Simulation summary

* HoFeSi [P4/nmm]: DFT-r2SCAN average Ho Bader charge 1.43 e, average Fe Bader charge 0.03 e, average Si Bader charge -1.46 e
* Cr3FeRh4 [I4/mmm, tetragonal]: DFT-r2SCAN stiffness coefficient c11 282 GPa, stiffness coefficient c12 124 GPa, stiffness coefficient c13 159 GPa, stiffness coefficient c33 282 GPa, stiffness coefficient c44 153 GPa, stiffness coefficient c66 151 GPa
* Sr2Cu2CoAlO7 [Ima2]: r2SCAN+U Bader volume averaged over Sr sites 16.3 Å^3, Bader volume averaged over Cu sites 9.6 Å^3, Bader volume averaged over Co sites 10.7 Å^3, Bader volume averaged over Al sites 3.6 Å^3, Bader volume averaged over O sites 13.4 Å^3
* Fe2OsBr8 [C2/m, monoclinic]: r2SCAN+U+rVV10 opposite-spin valence band edge below the VBM 0.36 eV, opposite-spin CBM relative to the overall CBM 1.48 eV
* MnCl2 [P-3m1]: r2SCAN+U+rVV10 calculated direct gap E_g^dir 4.02 eV
* C10H14Cl2F5N3Ti [C2/c, monoclinic]: DFT-HSE06 calculated bandgap energy 3.26 eV
* RuPdIn2 [P4/mmm, tetragonal]: DFT-r2SCAN Re ε_r at 633 nm wavelength 0.06, ε″(633 nm) 13
* Sn2OF5 [C2/m]: DFT-r2SCAN F 2p PDOS per atom integrated over occupied states 5.6, centroid of the occupied F 2p PDOS (E_VBM = 0) -3.80 eV
* La3CoGa3Si2 [P-62m, hexagonal]: DFT-r2SCAN average La Bader charge 1.34 e, average Co Bader charge -0.58 e, average Ga Bader charge -0.28 e, average Si Bader charge -1.30 e
* V6Mo5Co [Immm]: DFT-r2SCAN nearest-neighbour bond length d(V–Mo) 2.58 Å, nearest-neighbour bond length d(V–Co) 2.62 Å
* La3AlSe2 [Immm, orthorhombic]: r2SCAN+rVV10 modulus of elasticity in shear 33.6 GPa, tensile modulus 85.3 GPa, Poisson's ratio ν 0.27, mass density 5.61 g/cm3, modulus of hydrostatic compression 61.4 GPa, A_U 2.0
* Tl2NiCl5 [P4/mmm, tetragonal]: DFT-HSE06 calculated bandgap energy 1.11 eV